| crystal | space group | functional | remark | energy of mixing ΔE_mix (reference states: V₂In and Ti₂In, both in space group I4/mmm) [meV per atom] |
|---|---|---|---|---|
| TiV₃In₂ | Amm2, No. 38 | AM05 | doubtful: it includes the strain energy of another functional's geometry | 44.73 |